DD-RSH-CAM run on Al7BN8 (Cm), interstitial Zn, an ordered alloy (remark: a lower state may be missing; the guest may have taken a host atom's site; this method missed its lab check on levels) finished: ZPL for capture of a valence-band hole (initial charge state +1) = 3.44 eV, reorganization energy for hole capture by the q = +1 defect = 1.45 eV, mean phonon energy ħω for hole capture at q = +1 = 89 meV, lower bound on the electron–phonon coupling strength (Huang–Rhys S) for hole capture at defect charge +1 = 16.2, classical activation barrier to radiationless hole capture at a centre of charge +1 = 0.69 eV, emission peak energy for radiative hole capture in charge state +1 = 1.99 eV